[DFT-PBEsol] Ti-Ag compound TiAg2 (P6/mmm): density of states within about 0.4 eV of the Fermi level = 0.798 states/eV per atom, highest zone-centre vibration of the computed cell = 210.9 cm⁻¹
[DFT (r2SCAN)] SrNbOsGa (F-43m): mean electron effective mass = 0.16 electron masses
[MACE-MPA-0 (machine-learned potential)] SnGe2SSeTe (Cm): formation energy = -0.24 eV per atom
[DFT (r2SCAN)] Mg3AsBr3 (Pm): mean distance from the Mg site to its 4 nearest neighbours = 2.589 Å